At the LAK ΔSCF on r²SCAN geometries level, a Ga atom (neighbours O at 1.84, 1.88, 2.01 and 2.02 Å; H at 1.67 Å; nearest metal Zn at 3.11 Å; 1.67 Å from the defect) at an O vacancy holding one H (charge -1; as H on metal; the missing O was bonded to 1 In, 1 Ga and 2 Zn; nearest metals Ga at 1.7 Å, Zn at 2.0 Å, Zn at 2.4 Å, In at 3.1 Å and Ga at 3.2 Å) in a-InGaZnO<sub>4</sub> (remark: not checked against measurements; a learned potential made the glass; it may ionize in a larger cell; metals trap two of the electrons, and in HSE06 such forms are almost never as stable as charge +1; without the cell's charged background, about 0.2 eV higher per unit of positive charge) shows a ΔBE(Ga 2p) relative to the Ga mean in the defect-free film of -0.51 eV.